DFT results

Formula	Symmetry	System	Method	Remark	Result
BeAg2TiSe4	I-4	-	SCAN+rVV10	-	hole mass (harmonic mean over directions) 1.154 m_e
BaLi2Te2	I4/mmm	-	LDA (VWN)	-	hole mass (harmonic mean over directions) 0.463 m_e
ZnHgSSe	Cc	-	DFT (r2SCAN)	-	hole mass (harmonic mean over directions) 0.183 m_e; highest zone-centre vibration of the computed cell 304.5 cm⁻¹; energy of mixing from Hg2SSe and Zn2SSe in the I-42d structure 5.977 meV/atom
Na2CdI4	I-42m	-	DFT (r2SCAN)	-	hole mass (harmonic mean over directions) 1.292 m_e
Na2Mg2SbP	P4mm	1 + 1 superlattice	DFT-PBEsol	-	hole mass (harmonic mean over directions) 0.462 m_e; shear modulus (Hill average) 19.56 GPa; Young's modulus (Hill average) 49.16 GPa; highest zone-centre vibration of the computed cell 316.9 cm⁻¹; Poisson's ratio (Hill average) 0.257; longitudinal speed of sound in a polycrystal 4.577 km/s
RhAlF6	R-3	-	DFT-PBEsol	doubtful	hole mass (harmonic mean over directions) 6.193 m_e
NaCdTeI	R3m	-	DFT (r2SCAN)	doubtful	hole mass (harmonic mean over directions) 0.444 m_e
GaAl2B2N5	Imm2	-	DFT (r2SCAN)	doubtful	hole mass (harmonic mean over directions) 0.685 m_e